Simulation summary

The reaction C10H23OSi* + H* → C10H24OSi at a full inhibitor layer of (dimethylamino)dimethyl(octyl)silane (bound by SiMe2(nOct)(NMe2) + H* → SiC10H23* + C2H7N; 2.8 per nm²) on amorphous SiO2 with 4.1 OH/nm² (in-plane cell area 1.45 nm²) was studied in r²SCAN+rVV10 (remark: an unconfirmed saddle; one patch of a glass that a learned potential made; the slab has a lower form), where its net Bader charge of the reacting Si atom at the TS equals 3.33 e and its net Bader charge of the reacting H atom at the TS equals 0.67 e.